isolated neutral C–Nb diatomic system, lowest electronic state found, head-on collision, vs. center-of-mass energy
functional: scalar-relativistic ωB97M-V
remark: not checked against measurements
classical turning point at 1000 eV: 0.3988 Å
classical turning point at 3000 eV: 0.2541 Å

isolated neutral Ag–Sn diatomic system, lowest electronic state found, head-on collision, vs. center-of-mass energy
functional: scalar-relativistic Hartree-Fock
remark: not checked against measurements
classical turning point at 1000 eV: 0.718 Å
classical turning point at 3000 eV: 0.519 Å

isolated neutral Se–Ba diatomic system, lowest electronic state found, head-on collision, vs. center-of-mass energy
functional: scalar-relativistic ωB97M-V
remark: not checked against measurements
classical turning point at 1000 eV: 0.684 Å
classical turning point at 3000 eV: 0.4805 Å

isolated neutral V–Br diatomic system, lowest electronic state found, head-on collision, vs. center-of-mass energy
functional: scalar-relativistic ωB97M-V
remark: not checked against measurements
classical turning point at 1000 eV: 0.550 Å
classical turning point at 3000 eV: 0.3841 Å

isolated neutral He–V diatomic system, lowest electronic state found, head-on collision, vs. center-of-mass energy
functional: scalar-relativistic Hartree-Fock
remark: not checked against measurements
classical turning point at 1 eV: 1.755 Å
classical turning point at 3 eV: 1.378 Å
classical turning point at 10 eV: 1.082 Å
classical turning point at 30 eV: 0.820 Å
classical turning point at 100 eV: 0.548 Å
classical turning point at 300 eV: 0.3676 Å

isolated neutral Tc–Ba diatomic system, lowest electronic state found, head-on collision, vs. center-of-mass energy
functional: scalar-relativistic MP2
remark: not checked against measurements
classical turning point at 30 eV: 1.476 Å
classical turning point at 100 eV: 1.221 Å
classical turning point at 300 eV: 0.975 Å
classical turning point at 1000 eV: 0.716 Å

isolated neutral Al–Ca diatomic system, lowest electronic state found, head-on collision, vs. center-of-mass energy
functional: scalar-relativistic LDA
remark: not checked against measurements
classical turning point at 1000 eV: 0.4245 Å
classical turning point at 3000 eV: 0.2636 Å

isolated neutral C–Br diatomic system, lowest electronic state found, head-on collision, vs. center-of-mass energy
functional: scalar-relativistic r²SCAN
remark: not checked against measurements
classical turning point at 1 eV: 1.375 Å
classical turning point at 3 eV: 1.321 Å
classical turning point at 10 eV: 1.202 Å
classical turning point at 30 eV: 1.037 Å
classical turning point at 100 eV: 0.808 Å
classical turning point at 300 eV: 0.578 Å

isolated neutral Ga–Nb diatomic system, lowest electronic state found, head-on collision, vs. center-of-mass energy
functional: scalar-relativistic r²SCAN
remark: not checked against measurements
classical turning point at 1000 eV: 0.612 Å
classical turning point at 3000 eV: 0.4341 Å

isolated neutral H–Ni diatomic system, lowest electronic state found, head-on collision, vs. center-of-mass energy
functional: scalar-relativistic MP2
remark: not checked against measurements
classical turning point at 1 eV: 0.981 Å
classical turning point at 3 eV: 0.911 Å
classical turning point at 10 eV: 0.766 Å
classical turning point at 30 eV: 0.599 Å
classical turning point at 100 eV: 0.4191 Å
classical turning point at 300 eV: 0.2812 Å

isolated neutral Cl–Zn diatomic system, lowest electronic state found, head-on collision, vs. center-of-mass energy
functional: scalar-relativistic MP2
remark: not checked against measurements
classical turning point at 1000 eV: 0.4985 Å
classical turning point at 3000 eV: 0.331 Å

isolated neutral C–Cs diatomic system, lowest electronic state found, head-on collision, vs. center-of-mass energy
functional: scalar-relativistic PBE0
remark: not checked against measurements
classical turning point at 1 eV: 1.790 Å
classical turning point at 3 eV: 1.641 Å
classical turning point at 10 eV: 1.415 Å
classical turning point at 30 eV: 1.185 Å
classical turning point at 100 eV: 0.914 Å
classical turning point at 300 eV: 0.661 Å

an isolated pair of neutral H and Co atoms, lowest electronic state found, head-on collision, by centre-of-mass energy
functional: scalar-relativistic r²SCAN
remark: not checked against measurements
classical turning point at 300 eV: 0.2818 Å
classical turning point at 1000 eV: 0.1547 Å
classical turning point at 3000 eV: 0.0766 Å

isolated neutral P–K diatomic system, lowest electronic state found, head-on collision, vs. center-of-mass energy
functional: scalar-relativistic ωB97M-V
remark: not checked against measurements
classical turning point at 1 eV: 2.075 Å
classical turning point at 3 eV: 1.822 Å
classical turning point at 10 eV: 1.500 Å
classical turning point at 30 eV: 1.232 Å
classical turning point at 100 eV: 0.957 Å
classical turning point at 300 eV: 0.679 Å

an isolated pair of neutral Sc and Au atoms, lowest electronic state found, head-on collision, by centre-of-mass energy
functional: scalar-relativistic MP2
remark: not checked against measurements
classical turning point at 1 eV: 1.847 Å
classical turning point at 3 eV: 1.758 Å
classical turning point at 10 eV: 1.581 Å
classical turning point at 30 eV: 1.358 Å
classical turning point at 100 eV: 1.095 Å

isolated neutral O–Ag diatomic system, lowest electronic state found, head-on collision, vs. center-of-mass energy
functional: scalar-relativistic MP2
remark: not checked against measurements
classical turning point at 1000 eV: 0.4554 Å
classical turning point at 3000 eV: 0.2952 Å

an isolated pair of neutral Ne and La atoms, lowest electronic state found, head-on collision, by centre-of-mass energy
functional: scalar-relativistic PBE0
remark: not checked against measurements
classical turning point at 1000 eV: 0.508 Å
classical turning point at 3000 eV: 0.3401 Å

isolated neutral Be–Te diatomic system, lowest electronic state found, head-on collision, vs. center-of-mass energy
functional: scalar-relativistic PBE0
remark: not checked against measurements
classical turning point at 1000 eV: 0.3746 Å
classical turning point at 3000 eV: 0.2333 Å

an isolated pair of neutral Sc and Xe atoms, lowest electronic state found, head-on collision, by centre-of-mass energy
functional: scalar-relativistic MP2
remark: not checked against measurements
classical turning point at 1000 eV: 0.614 Å
classical turning point at 3000 eV: 0.4251 Å

an isolated pair of neutral Mg and Br atoms, lowest electronic state found, head-on collision, by centre-of-mass energy
functional: scalar-relativistic ωB97M-V
remark: not checked against measurements; the basis may hold a barely bound electron too tightly
classical turning point at 300 eV: 0.698 Å

isolated neutral Ru–W diatomic system, lowest electronic state found, head-on collision, vs. center-of-mass energy
functional: scalar-relativistic r²SCAN
remark: not checked against measurements
classical turning point at 300 eV: 0.941 Å
classical turning point at 1000 eV: 0.717 Å
classical turning point at 3000 eV: 0.528 Å

an isolated pair of neutral Ru and Rh atoms, lowest electronic state found, head-on collision, by centre-of-mass energy
functional: scalar-relativistic MP2
remark: not checked against measurements; far from CCSD(T), as second order isn't enough
classical turning point at 3 eV: 1.580 Å
classical turning point at 10 eV: 1.481 Å
classical turning point at 30 eV: 1.331 Å

isolated neutral Ne–I diatomic system, lowest electronic state found, head-on collision, vs. center-of-mass energy
functional: scalar-relativistic LDA
remark: not checked against measurements
classical turning point at 1000 eV: 0.504 Å
classical turning point at 3000 eV: 0.335 Å

isolated neutral He–Lu diatomic system, lowest electronic state found, head-on collision, vs. center-of-mass energy
functional: scalar-relativistic MP2
remark: not checked against measurements
classical turning point at 3000 eV: 0.181 Å

isolated neutral Al–Pt diatomic system, lowest electronic state found, head-on collision, vs. center-of-mass energy
functional: scalar-relativistic ωB97M-V
remark: not checked against measurements
classical turning point at 300 eV: 0.797 Å
classical turning point at 1000 eV: 0.564 Å
classical turning point at 3000 eV: 0.3928 Å

isolated neutral Y–Ru diatomic system, lowest electronic state found, head-on collision, vs. center-of-mass energy
functional: scalar-relativistic ωB97M-V
remark: not checked against measurements
classical turning point at 1000 eV: 0.665 Å
classical turning point at 3000 eV: 0.4725 Å

isolated neutral P–Hg diatomic system, lowest electronic state found, head-on collision, vs. center-of-mass energy
functional: scalar-relativistic Hartree-Fock
remark: not checked against measurements
classical turning point at 1 eV: 2.286 Å
classical turning point at 3 eV: 1.981 Å
classical turning point at 10 eV: 1.657 Å
classical turning point at 30 eV: 1.367 Å
classical turning point at 100 eV: 1.076 Å
classical turning point at 300 eV: 0.838 Å

isolated neutral In–Sn diatomic system, lowest electronic state found, head-on collision, vs. center-of-mass energy
functional: scalar-relativistic Hartree-Fock
remark: not checked against measurements
classical turning point at 1 eV: 2.229 Å
classical turning point at 3 eV: 2.083 Å
classical turning point at 10 eV: 1.815 Å
classical turning point at 30 eV: 1.533 Å
classical turning point at 100 eV: 1.244 Å
classical turning point at 300 eV: 0.993 Å

an isolated pair of neutral Ge and Ba atoms, lowest electronic state found, head-on collision, by centre-of-mass energy
functional: scalar-relativistic LDA
remark: not checked against measurements
classical turning point at 1000 eV: 0.666 Å
classical turning point at 3000 eV: 0.4707 Å

isolated neutral O–Y diatomic system, lowest electronic state found, head-on collision, vs. center-of-mass energy
functional: scalar-relativistic Hartree-Fock
remark: not checked against measurements
classical turning point at 1000 eV: 0.4309 Å
classical turning point at 3000 eV: 0.2799 Å

isolated neutral Br–Au diatomic system, lowest electronic state found, head-on collision, vs. center-of-mass energy
functional: scalar-relativistic CCSD(T)
remark: not checked against measurements
classical turning point at 1 eV: 1.859 Å
classical turning point at 3 eV: 1.783 Å
classical turning point at 10 eV: 1.629 Å
classical turning point at 30 eV: 1.427 Å
classical turning point at 100 eV: 1.173 Å
classical turning point at 300 eV: 0.943 Å

isolated neutral Te–Xe diatomic system, lowest electronic state found, head-on collision, vs. center-of-mass energy
functional: scalar-relativistic PBE0
remark: not checked against measurements
classical turning point at 1 eV: 2.584 Å
classical turning point at 3 eV: 2.257 Å
classical turning point at 10 eV: 1.951 Å
classical turning point at 30 eV: 1.658 Å
classical turning point at 100 eV: 1.318 Å
classical turning point at 300 eV: 1.026 Å